At the r2SCAN+U+rVV10 level, Li3TiCl6 (C2/m) shows an energy of formation of -2.00 eV/atom.
According to r2SCAN+rVV10, Rb$_2$Te$_7$ (R$\bar{3}$) has a net moment of 0.00 μB/atom.
At the r2SCAN+U level, CaGa$_2$O$_4$ (Fd$\bar{3}$m) shows a computed least direct gap of 3.60 eV.
According to r²SCAN, Ba$_2$ZnAs$_2$ (Ibam) (gap: G0W0, wavelength: 589, thickness: 500) has a computed Kane energy of the transition across the least direct gap of 0.99 eV.
According to r2SCAN+U, MnAu$_2$F$_8$ (P2$_1$/c) has a largest atomic moment of 4.18 μB, a magnetisation of 0.00 T and a lead of parallel spins over the best other order of -8 meV per magnetic atom.
At the r²SCAN level, RbCaScF$_6$ (Ima2) shows a density of 2.68 g/cm³, an energy above competing phases of 56 meV/atom and a cohesive energy of 5.31 eV/atom.
According to r²SCAN, Mn$_4$FeIr$_3$N (P4/mmm) has a volume of 12.5 Å³/atom.
At the GGA-PBE level, DyPtCuGe$_2$ (I$\bar{4}$m2) shows a volume of 17.9 Å³/atom.
At the r2SCAN+rVV10 level, Bi$_9$O$_8$Cl$_{11}$ (P$\bar{1}$) (spin-unpolarized) shows a volume of 21.5 Å³/atom.
At the DD-RSH-CAM with spin-orbit coupling level, BaCd$_2$P$_2$ (P$\bar{3}$m1) shows a computed excess of the least direct gap over the band gap by DD-RSH-CAM of 0.00 eV.
At the r²SCAN level, KMgFeTe$_3$ (Cmcm) shows a volume of 31.7 Å³/atom.
According to r²SCAN, Li$_4$MgOsO$_6$ (C2) (remark: the magnetic order is undecided) has a net moment of 0.00 μB/atom.
According to GGA-PBE, NaOH (P6$_3$/m) has a shear modulus of 3.6 GPa and a Young's modulus of 10 GPa.
According to r²SCAN, NaCa$_2$Pd$_3$As$_3$ (P$\bar{6}$m2) has a shear modulus of 27 GPa and a Young's modulus of 70 GPa.
At the r2SCAN+U level, K$_2$MnNb$_6$Cl$_{18}$ (R$\bar{3}$) shows a computed least direct gap of 1.17 eV.
According to r2SCAN+U, Lu$_4$Fe$_3$O$_{12}$ (P1) has a density of 7.98 g/cm³ and an energy above competing phases of 63 meV/atom.
According to r2SCAN+rVV10, MnNiP$_2$ (P2$_1$/m) has a net moment of 0.00 μB/atom.
According to r²SCAN, La2CuPtO6 (P21/c) has a volume of 12.6 Å³/atom.
According to HSE, BeSiN$_2$ (P3m1) has a computed band gap of 4.19 eV.
According to r²SCAN, (NH$_4$)$_2$KMoF$_6$ (Fm$\bar{3}$m) (remark: the magnetic order is undecided) has a largest atomic moment of 1.67 μB, a magnetisation of 0.19 T and a lead of parallel spins over the best other order of 0.0 meV per magnetic atom.
At the GGA-PBE level, ScNbGa (P4/nmm) shows a net moment of 0.00 μB/atom.
At the GGA-PBE level, TiTa$_2$S$_6$ (P$\bar{3}$1m) shows an energy of formation of -1.15 eV/atom.
According to r2SCANh, BeGa$_2$S$_4$ (Pnma) has a computed least direct gap of 3.07 eV and a density of 3.42 g/cm³.
At the r²SCAN level, ZrNbRu$_2$ (Fm$\bar{3}$m) shows an energy of formation of -0.45 eV/atom.
At the r2SCAN+rVV10 level, AgTaCl$_7$ (P$\bar{1}$) shows a density of 3.65 g/cm³, an energy above competing phases of 23 meV/atom and a cohesive energy of 3.57 eV/atom.
At the GGA-PBE level, Th$_2$MnAl$_4$ (Cmcm) shows a net moment of 0.00 μB/atom.
At the GGA-PBE level, GdPd$_2$Si (Pnma) shows a largest atomic moment of 6.96 μB, a magnetisation of 1.14 T, a size of the spin polarisation at Fermi level of 9 % and a lead of parallel spins over the best other order of 0.0 meV per magnetic atom.
According to r2SCAN+U, Ni$_3$MnFe$_2$O$_8$ (R$\bar{3}$m) has an energy of formation of -1.56 eV/atom.
At the r2SCAN+D4 level, (H$_3$O)SiH$_3$F$_2$ (P1) shows a computed least direct gap of 6.36 eV.
According to r²SCAN, Ba2HgAlSi2 (P-6m2) has a density of 5.39 g/cm³, an energy above competing phases of 32 meV/atom and a states at Fermi level of 0.41 per eV per atom.
According to r²SCAN, Rh3InPbS2 (R-3m) has a computed band gap of 0.00 eV.
At the r2SCAN+rVV10 level, Cu2(AsO4)Br (P21/m) shows a net moment of 0.00 μB/atom.